First-principles data

The reaction Y(CH3)2* + F* + Al(CH3)3(g) → Y(CH3)3* + AlF(CH3)2(g) at a top Y atom (originally bonded to 3 O and 3 F) on fluorinated (111)-oriented slab of bixbyite Y₂O₃ with 3.1 × 10¹⁴ fluorine atoms per cm² (1.94 nm² slab cell) was studied in HSE06-D3(BJ)//r²SCAN+rVV10 (remark: not checked against measurements; a state may be metastable), where its energy change on ligand uptake equals 0.91 eV.
oxygen vacancy with 2 incorporated fluorine atoms near the interface of amorphous Al₂O₃ on amorphous In₃GaZn₂O₈ (0.4 Å into the a-Al₂O₃ from interface 1) was studied in HSE (remark: one site in one model; shallow levels aren't counted), where its stable charge state across the a-In₃GaZn₂O₈ band gap equals 0.00 e.